GeNi6Si (112) (#123)
functional: DFT-r2SCAN
remark: on (112), C nearest to Ni, O to Si
r2SCAN CO2(g) dissociative chemisorption barrier: 0.67 eV

zinc blende BiIn (110)
functional: DFT-r2SCAN
remark: on (110), C next to In, O to Bi and In
r2SCAN CO2(g) dissociative chemisorption barrier: 1.81 eV
dissociation barrier of adsorbed CO2 (r2SCAN): 1.95 eV
r²SCAN transition state energy for dissociative chemisorption of CO2: 1.81 eV
r2SCAN final-state (FS) energy of CO2 split into neighbouring adsorbates: 1.61 eV